amorphous InGaZnO4, H atom (neighbours Zn at 1.70 Å (which has 4 O), Ga at 1.86 Å (5 O); nearest O at 2.43 and 2.57 Å) at interstitial H (charge -1; as H on metal; nearest metals Zn at 1.7 Å, Ga at 1.9 Å, In at 3.0 Å, In at 3.3 Å and Zn at 3.4 Å) by HSE06 on r2SCAN geometries (remark: such values missed their lab check, which had only other elements; a learned potential made the glass; usually not the lowest form at this charge) → ²H QCC (C_Q) 0.039 MHz, η (EFG) 0.86